First-principles data

## the gas-phase protolysis Sb(N(CH3)2)3 + HCl → Sb(N(CH3)2)2Cl + HN(CH3)2
ωB97X-D3(BJ) results
reacting Sb-N bond length in reactant 1: 2.01 Å
Sb–N Mayer bond order in the first reactant (reacting bond): 0.89
first reactant's Hirshfeld charge on antimony: 0.45 e
H–Cl interatomic distance for the bond undergoing reaction in the second reactant: 1.28 Å
Mayer bond order of the second reactant's reacting hydrogen–chlorine bond: 0.99